crystal	symmetry	method	result	experiment
AlLuSi	Cmcm	DFT (r2SCAN)	number of electrons in occupied 3p states per Si atom 3.0; silicon 3p band centre (filled states only, Fermi level at zero) -3.28 eV	-
IrCaSr₃O₆	R3̄c	DFT (r2SCAN)	Ir local moment 0.47 Bohr magnetons	-
MoLaSr₂O₆	C2/m	r2SCAN+U	C44 55.8 GPa; C55 62.7 GPa; C66 18.8 GPa; C15 10.8 GPa; C25 -14.3 GPa; C35 -24.0 GPa	-
SnMnZnO₄	Imma	r2SCAN+U	hole eff. mass (b direction) 1.5 m0; hole effective mass along a 1.7 m0	-
Ga₃Au₄ScSr₂	P4̄m2	DFT (r2SCAN)	number of electrons in occupied 4p states per Ga atom 2.7; gallium 4p band centre (filled states only, Fermi level at zero) -2.79 eV	-
Pa₂MnZnO₈	C2	DFT (r2SCAN)	energy above the convex hull 63 meV atom⁻¹; cohesive energy 6.32 eV per atom; density ρ 8.39 g/cm³; energy of formation including the spin-orbit interaction -2.989 eV per atom	-
MgBeSe2	Cm	r2SCAN shifted to the HSE06 gap	n(589 nm) nearly ⊥ bc 2.30; refractive index n along [010] at λ = 589 nm 2.31; index of refraction at 589 nm for light polarized 6° from the c-axis 2.32	-
Li2EuGeSeS3	Cm	DFT (r2SCAN)	atomic volume 21 Å3/atom	-
Nb2NiSe2S4	C2/m	r2SCAN+rVV10	mean imaginary part of the interband dielectric function from 800 to 2500 nm 6.4	-
FeF2	Pbcn	r2SCAN+U	energy above the convex hull 24 meV atom⁻¹; density ρ 4.25 g/cm³	FeF2 (rutile, P42/mnm): density = 4.28 g/cm³
Co₂HTeO₆	P1	r2SCAN+U	number of electrons in occupied 5p states per Te atom 1.3; VBM-referenced center of mass of the occupied Te 5p partial DOS -5.95 eV; number of electrons in occupied 2p states per O atom 5.0; VBM-referenced center of mass of the occupied O 2p partial DOS -3.34 eV	-
LiNpO₆As	P1̄	r2SCAN+U	ΔH_f -2.3 eV per atom	-
PdAs2	Pnnm	DFT (r2SCAN)	worst-axis ρ_0λ 31.2 ×10⁻¹⁶ Ω m²	-
C₁₁H₉F₃RuS	P1̄	r2SCAN+rVV10	average net Bader charge per Ru atom 0.66 e; average net Bader charge per C atom 0.03 e; average net Bader charge per H atom 0.09 e; average net Bader charge per S atom 0.21 e; average net Bader charge per F atom -0.68 e	-
K2MgSn2S6	C2/m	r2SCAN+rVV10	electron effective mass along [100] 0.52 m0; effective mass of electrons along the crystallographic b axis 0.82 m0; effective electron mass along c* 1.3 m0	-
Al₁₄Ca₁₁O₃₂	C2	r2SCAN with spin–orbit coupling	r2SCAN E_g w/ SOC 3.83 eV	-
HfPuBr₆	C2/m	r2SCAN+rVV10	Pu-site μ_spin magnitude (incl. SOC) 4.97 Bohr magnetons; Hf-site μ_spin magnitude (incl. SOC) 0.27 Bohr magnetons	-
C10H12AgF3N2O2	P-1	r2SCAN+rVV10	average electron effective mass 12.00 m0	-
AuKPSeS₂	C2/m	r2SCAN+rVV10	energy separation ΔE to the next valence band 0.16 eV	-
Pb₂Pu	I4₁/amd	DFT (r2SCAN)	density of states at the Fermi energy including spin-orbit interaction 1.13 per eV per atom	-
LaY2In9	P4/mmm	DFT (r2SCAN)	ε_2 at 0.5 eV excluding the intraband (Drude) term 61; ε_2 at 0.75 eV excluding the intraband (Drude) term 25; ε_2 at 1 eV excluding the intraband (Drude) term 37; ε_2 at 1.25 eV excluding the intraband (Drude) term 42; ε_2 at 1.5 eV excluding the intraband (Drude) term 38; ε_2 at 2 eV excluding the intraband (Drude) term 25	-
Ga₂RuLa	Pnma	DFT (r2SCAN)	worst-axis ρ_0λ 143 ×10⁻¹⁶ Ω m²	-
Al₂Ag₂Sr	I4/mmm	DFT (r2SCAN)	main component V_zz of the EFG tensor at Ag 4.52 ×10²¹ V/m²; asymmetry parameter of the electric field gradient at Ag 0.00; main component V_zz of the EFG tensor at Al -0.02 ×10²¹ V/m²	-
VLiPO₄	Cmcm	r2SCAN+U	atomic volume 10 Å3/atom	-
Zn₄PtRhSi₂	P6̄m2	DFT (r2SCAN)	electronic DOS at the Fermi energy 0.15 per eV per atom	-
HfAg₂SrF₈	Pmmm	DFT (r2SCAN)	non-SOC r2SCAN band gap 2.90 eV	-
RbIBr2	P63/mmc	r2SCAN+rVV10	computed smallest same-k valence-to-conduction gap with SOC 1.93 eV	-
Ni₂SrGeP	I4mm	DFT (r2SCAN)	unscreened plasma energy of the conduction electrons 4.79 eV; lowest of the three principal unscreened plasma energies 4.62 eV; lowest plasmon frequency 15.59 eV; −ε′/ε″ (633 nm) 0.43; solar-weighted absorptance of an optically thick sample 45 %; luminous transmittance of a 10 nm thick film 41 %	-
Cu₄Yb₃Si₄	Immm	DFT (r2SCAN)	density of states at the Fermi energy including spin-orbit interaction 1.61 per eV per atom	-
PdCeGeH	P4/nmm	DFT (r2SCAN)	worst-axis ρ_0λ 29.6 ×10⁻¹⁶ Ω m²	-
Rh₃ErSi₂	P6/mmm	DFT (r2SCAN)	unscreened plasma frequency 4.98 eV; root-mean-square Fermi velocity 7.87 ×10⁵ m/s; ρ·λ 17.0 ×10⁻¹⁶ Ω m²; minimum plasma frequency 2.82 eV; plasma frequency along the direction where it is highest 7.64 eV; ρλ product along the best axis 7.95 ×10⁻¹⁶ Ω m²	-
Rh₃Li₂NaO₆	C2/m	DFT (r2SCAN)	ΔH_f -1.4 eV per atom	-